Q: What does r²SCAN+rVV10 give for HfPu2Na3Se6 [C2/m]?
A: The mean Na Bader volume is 9.5 Å³, the mean Pu Bader volume is 21.9 Å³, the mean Hf Bader volume is 13.9 Å³ and the mean Se Bader volume is 35.7 Å³.

Q: What does r²SCAN+U give for erbium iron garnet (Fe5Er3O12)?
A: The mean Er Bader volume is 12.3 Å³, the mean Fe Bader volume is 8.6 Å³ and the mean O Bader volume is 12.8 Å³.